compound & space group & method & result \\
\hline
Ca$_2$Ge$_3$PPt$_4$ & P-4m2, no. 115 & r²SCAN & electrons per atom (filled shells, Pt 5d) 9.0; band centre from the Fermi level (filled shells, Pt 5d) -4.05 eV; electrons per atom (filled shells, Ge 4s) 1.5; band centre from the Fermi level (filled shells, Ge 4s) -9.28 eV; electrons per atom (filled shells, Ge 4p) 3.0; band centre from the Fermi level (filled shells, Ge 4p) -4.00 eV \\
La5Sn2Si & Pbam & r²SCAN & electrons per atom (filled shells, La 5d) 2.1; band centre from the Fermi level (filled shells, La 5d) -1.50 eV; electrons per atom (filled shells, La 4f) 0.1; band centre from the Fermi level (filled shells, La 4f) -1.15 eV; electrons per atom (filled shells, Sn 5s) 1.4; band centre from the Fermi level (filled shells, Sn 5s) -6.82 eV \\
Eu$_2$(C$_2$O$_4$)(HPO$_3$)$_2$·4H$_2$O & P-1, no. 2 & r²SCAN & electrons per atom (filled shells, C 2p) 1.9; band centre from the valence band top (filled shells, C 2p) -6.20 eV; electrons per atom (filled shells, P 3p) 1.4; band centre from the valence band top (filled shells, P 3p) -5.06 eV; electrons per atom (filled shells, O 2p) 4.9; band centre from the valence band top (filled shells, O 2p) -2.87 eV \\
Ba$_2$La$_2$O$_5$ & Pnma, no. 62 & r²SCAN & electrons per atom (filled shells, O 2p) 5.0; band centre from the valence band top (filled shells, O 2p) -1.44 eV \\
ordered LaRhGe$_{0.5}$Si$_{0.5}$ & P4mm, no. 99 & r²SCAN & electrons per atom (filled shells, Ge 4s) 1.3; band centre from the Fermi level (filled shells, Ge 4s) -9.26 eV; electrons per atom (filled shells, Ge 4p) 2.7; band centre from the Fermi level (filled shells, Ge 4p) -3.25 eV; electrons per atom (filled shells, Si 3p) 2.7; band centre from the Fermi level (filled shells, Si 3p) -3.39 eV \\
Rb3In(OH)6 & R-3c & r²SCAN & electrons per atom (filled shells, Rb 4p) 6.0; band centre from the valence band top (filled shells, Rb 4p) -8.70 eV; electrons per atom (filled shells, In 5s) 0.6; band centre from the valence band top (filled shells, In 5s) -4.37 eV; electrons per atom (filled shells, In 5p) 0.8; band centre from the valence band top (filled shells, In 5p) -2.89 eV \\
GdNbO$_4$ (gadolinium orthoniobate) & P2/c, no. 13 & r²SCAN & electrons per atom (filled shells, O 2p) 4.8; band centre from the valence band top (filled shells, O 2p) -2.15 eV \\
eveite AsHMn$_2$O$_5$ & - & r2SCAN+U & electrons per atom (filled shells, As 4p) 1.2; band centre from the valence band top (filled shells, As 4p) -6.27 eV; electrons per atom (filled shells, O 2p) 5.1; band centre from the valence band top (filled shells, O 2p) -4.19 eV \\
HgGe4Br8 & C2/m & r2SCAN+rVV10 & electrons per atom (filled shells, Hg 5d) 10; band centre from the valence band top (filled shells, Hg 5d) -4.18 eV; electrons per atom (filled shells, Ge 4s) 2.0; band centre from the valence band top (filled shells, Ge 4s) -6.63 eV; electrons per atom (filled shells, Ge 4p) 1.7; electrons per atom (filled shells, Br 4p) 5.2 \\
Zr3Pd2In3 & P-62m & r²SCAN & electrons per atom (filled shells, In 5p) 2.3; band centre from the Fermi level (filled shells, In 5p) -2.80 eV \\
MnRuZn$_2$ & I4/mmm, no. 139 & r²SCAN & electrons per atom (filled shells, Mn 3d) 5.7; band centre from the Fermi level (filled shells, Mn 3d) -2.91 eV; electrons per atom (filled shells, Ru 4d) 7.9; band centre from the Fermi level (filled shells, Ru 4d) -2.10 eV; electrons per atom (filled shells, Zn 3d) 10; band centre from the Fermi level (filled shells, Zn 3d) -7.36 eV \\
BaCu$_2$EuF$_2$Te$_2$ & P4mm, no. 99 & r²SCAN & electrons per atom (filled shells, F 2p) 5.6; band centre from the valence band top (filled shells, F 2p) -7.03 eV \\